Computed values

When Ti2Ge in #139 is calculated with GGA-PBEsol, the product of resistivity and electron mean free path in the ab plane is 28.87 10⁻¹⁶ Ω m² and the bulk resistivity × MFP, c direction is 14.47 10⁻¹⁶ Ω m².

We ran GGA-PBEsol on HgMgCaF6 in #44 and found that its average ε∞ is 2.728 and its direction-averaged n(0) is 1.652.

We ran r²SCAN on MoNi2Ru in P4/mmm (remark: doubtful) and found that its room-temperature resistivity is 26 micro-ohm cm.

We ran HSE on InSrBa2O in #123 and found that its calculated E_gap is 0.0 eV.

When MgSnF6 in Fm-3m is calculated with optB88-vdW, the volume is 16 Å^3/atom.

We ran LDA on Au2LaSrP2 in #164 ([11-20] axis strained uniaxially by -3.6%) and found that its N(E) within ~0.2 eV of EF is 0.369 states/eV per atom.

We ran SevenNet-l3i5 (machine-learned potential) on CuAu2Mo in #99 and found that its arithmetic mean of the Voigt and Reuss shear moduli is 26.91 GPa, its Young's modulus (Voigt–Reuss–Hill average) is 76.26 GPa, its C11 is 240.6 GPa, its C12 is 117.7 GPa, its C13 is 130.8 GPa and its C33 is 163.0 GPa.

We ran GGA-PBEsol on Zn2AgAu2Ba in #164 and found that its room-temperature resistivity is 14 micro-ohm cm.